compound & space group & case & method & remark & top optical phonon [cm⁻¹] & experimental value \\
\hline
Nb$_4$Ru$_2$CN & #164 & - & r²SCAN & without LO-TO splitting & 629 & - \\
zinc-blende AlP & F-43m & +1.6% biaxial strain in the (110) plane, other dimensions held & GFN1-xTB (tight binding) & without LO-TO splitting & 353 & unstrained AlP (zincblende, F-43m): zone-centre TO phonon 54.5 meV \\